DFT results

orthorhombic AlMg2NO2 in Cmc21
functional: HSE
computed band gap: 4.32 eV

InVO4 in Cmcm, +1.6% uniaxial strain along [100], other dimensions held
functional: DFT-LDA
computed band gap: 2.99 eV

cubic Ca2AuSi (calcium gold silicide) in Fm-3m
functional: HSE
energy of formation: -0.50 eV per atom

monoclinic AlGa2P2N in Cm
functional: r²SCAN
energy of formation: -0.57 eV per atom